Simulation summary

Q: What does r2SCAN shifted to the HSE06 gap + SOC give for AuAlAt4 [I-4, #82]?
A: The refractive index for 589 nm light polarised normal to the c axis is 2.79 and the refractive index nc at 589 nm is 2.78.

Q: What does r2SCAN+rVV10 shifted to the HSE06 gap give for C14H13NO [Pc]?
A: The n(589 nm) at 20° from c is 1.67, the refractive index n along [010] at λ = 589 nm is 1.83 and the refractive index at 589 nm in a direction 27° from the a axis is 2.70.

Task: estimate the r2SCAN shifted to the HSE06 gap result for Rb3TcO3 [Cmcm].
Answer: n (E ∥ a, λ = 589 nm) 1.87, refractive index n along [010] at λ = 589 nm 1.85 and refractive index nc at 589 nm 1.97

Q: What does r2SCAN+rVV10 shifted to the HSE06 gap give for Se2O3F2 [P-1, #2]?
A: The principal refractive index at 589 nm (22° from b) is 1.84, the refractive index at 589 nm in a direction 33° from the a axis is 1.86 and the n(589 nm) at 9° from c is 1.98.

Task: estimate the r2SCAN+rVV10 shifted to the HSE06 gap result for C6H4N3NaO3S [P21/c].
Answer: refractive index n along [010] at λ = 589 nm 1.65, n(589 nm) at 43° from c 1.70 and refractive index at 589 nm in a direction 45° from the a axis 2.07

Q: What does r2SCAN shifted to the HSE06 gap give for LaAuO3 [P21/m]?
A: The refractive index at 589 nm in a direction 9° from the a axis is 2.09, the refractive index at 589 nm nearly normal to the ab plane is 2.31 and the refractive index n along [010] at λ = 589 nm is 2.35.

Task: estimate the r2SCAN shifted to the HSE06 gap result for NaCu2AsSe4 [I-42m, #121].
Answer: refractive index for 589 nm light polarised normal to the c axis 2.96 and refractive index nc at 589 nm 2.37

Task: estimate the r2SCAN+rVV10 shifted to the HSE06 gap result for BaSrCdSb2 [Cmc21, #36].
Answer: n (E ∥ a, λ = 589 nm) 4.61, refractive index n along [010] at λ = 589 nm 4.00 and refractive index nc at 589 nm 3.85

Task: estimate the r2SCAN+rVV10 shifted to the HSE06 gap result for K3Bi2TiTe6 [C2/m, #12].
Answer: index of refraction at 589 nm for light polarized perpendicular to the ab-plane 2.82, refractive index n along [010] at λ = 589 nm 3.32 and n (E ∥ a, λ = 589 nm) 3.53

Task: estimate the r2SCAN+rVV10 shifted to the HSE06 gap result for PdN2F2 [C2/m, #12].
Answer: n(589 nm) at 30° from c 1.53, refractive index n along [010] at λ = 589 nm 1.67 and refractive index at 589 nm in a direction 30° from the a axis 1.76

Q: What does r2SCAN+rVV10 shifted to the HSE06 gap give for Li2CaCeBr8 [P-1, #2]?
A: The principal refractive index at 589 nm (50° from b) is 1.96, the n(589 nm) at 29° from c is 2.06 and the refractive index at 589 nm in a direction 31° from the a axis is 2.11.

Task: estimate the r2SCAN+rVV10 shifted to the HSE06 gap result for KPtPS4 [I4/mcm, #140].
Answer: refractive index for 589 nm light polarised normal to the c axis 2.05 and refractive index nc at 589 nm 2.59

Q: What does r2SCAN shifted to the HSE06 gap + SOC give for K2Pb2TeS2 [C2/m, #12]?
A: The n(589 nm) at 49° from c is 3.54, the refractive index n along [010] at λ = 589 nm is 2.34 and the refractive index at 589 nm in a direction 26° from the a axis is 2.53.

Q: What does r2SCAN+rVV10 shifted to the HSE06 gap give for Cs2GaNpBr6 [C2/m, #12]?
A: The refractive index n along [010] at λ = 589 nm is 1.85, the refractive index at 589 nm in a direction 25° from the a axis is 1.85 and the n(589 nm) at 11° from c is 1.89.

Q: What does r2SCAN shifted to the HSE06 gap give for K2Al2O(OH)6 [Aea2, #41]?
A: The n (E ∥ a, λ = 589 nm) is 1.51, the refractive index n along [010] at λ = 589 nm is 1.52 and the refractive index nc at 589 nm is 1.51.

Task: estimate the r2SCAN shifted to the HSE06 gap result for Ba2EuB6O12 [R-3, #148].
Answer: refractive index for 589 nm light polarised normal to the c axis 1.71 and refractive index nc at 589 nm 1.63

Task: estimate the r2SCAN shifted to the HSE06 gap result for ZnRhF6 [R-3, #148].
Answer: refractive index for 589 nm light polarised normal to the c axis 1.92 and refractive index nc at 589 nm 2.15

Task: estimate the r2SCAN+rVV10 shifted to the HSE06 gap result for K6AlP3 [P21/m, #11].
Answer: refractive index n along [010] at λ = 589 nm 2.48, n(589 nm) at 4° from c 2.86 and refractive index at 589 nm nearly normal to the bc plane 3.09

Task: estimate the r2SCAN shifted to the HSE06 gap result for zirconolite (CaZrTi2O7) [C2/c, #15].
Answer: refractive index at 589 nm in a direction 7° from the a axis 2.16, refractive index n along [010] at λ = 589 nm 2.23 and refractive index at 589 nm nearly normal to the ab plane 2.27

Task: estimate the r2SCAN+rVV10 shifted to the HSE06 gap result for Bi2S6O21 [P-1, #2].
Answer: n(589 nm) at 43° from c 1.76, refractive index at 589 nm in a direction 35° from the a axis 1.77 and principal refractive index at 589 nm approximately along b* 1.79

Task: estimate the r2SCAN+U shifted to the HSE06 gap result for SrCoAs2O7 [P21/c, #14].
Answer: refractive index n along [010] at λ = 589 nm 1.77, refractive index at 589 nm nearly normal to the ab plane 1.78 and refractive index at 589 nm in a direction 5° from the a axis 1.80

Task: estimate the r2SCAN+rVV10 shifted to the HSE06 gap result for C18H16 [C2/c].
Answer: refractive index at 589 nm in a direction 38° from the a axis 1.88, refractive index n along [010] at λ = 589 nm 2.14 and n(589 nm) at 34° from c 2.21

Q: What does r2SCAN shifted to the HSE06 gap give for ZnSnSi4O10 [P4/ncc, #130]?
A: The refractive index for 589 nm light polarised normal to the c axis is 1.80 and the refractive index nc at 589 nm is 1.75.

Q: What does r2SCAN shifted to the HSE06 gap give for Ti2Ni2AlSb [I-42d, #122]?
A: The refractive index for 589 nm light polarised normal to the c axis is 4.81 and the refractive index nc at 589 nm is 4.07.

Task: estimate the r2SCAN+rVV10 shifted to the HSE06 gap result for (HBr)2(Se2Br2) [P1, #1].
Answer: n(589 nm) at 32° from c 2.13, refractive index at 589 nm in a direction 49° from the a axis 2.63 and principal refractive index at 589 nm (33° from b) 3.39

Task: estimate the r2SCAN+rVV10 shifted to the HSE06 gap result for InSe3 [P1, #1].
Answer: refractive index at 589 nm in a direction 43° from the a axis 3.01, n(589 nm) at 38° from c 3.25 and principal refractive index at 589 nm (40° from b) 3.81

Q: What does r2SCAN+rVV10 shifted to the HSE06 gap give for C8H11N7O5 [P-1, #2]?
A: The refractive index at 589 nm in a direction 22° from the a axis is 1.50, the refractive index nc at 589 nm is 1.90 and the principal refractive index at 589 nm (40° from b) is 1.96.

Q: What does r2SCAN shifted to the HSE06 gap give for CsSbO2 [C2/c, #15]?
A: The refractive index n along [010] at λ = 589 nm is 1.85, the refractive index at 589 nm nearly normal to the bc plane is 1.91 and the n(589 nm) at 6° from c is 2.01.

Task: estimate the r2SCAN+rVV10 shifted to the HSE06 gap result for RbIn2Sn2Br7 [Imm2, #44].
Answer: n (E ∥ a, λ = 589 nm) 3.03, refractive index n along [010] at λ = 589 nm 2.79 and refractive index nc at 589 nm 2.92

Task: estimate the r2SCAN shifted to the HSE06 gap result for Bi6MoO12 [R-3, #148].
Answer: refractive index for 589 nm light polarised normal to the c axis 2.74 and refractive index nc at 589 nm 2.62

Q: What does r2SCAN shifted to the HSE06 gap give for Cs2PdIrO6 [P-3m1, #164]?
A: The refractive index for 589 nm light polarised normal to the c axis is 2.34 and the refractive index nc at 589 nm is 3.53.

Task: estimate the r2SCAN shifted to the HSE06 gap result for Ba2Pu2O7 [Imma, #74].
Answer: n (E ∥ a, λ = 589 nm) 2.15, refractive index n along [010] at λ = 589 nm 2.19 and refractive index nc at 589 nm 2.17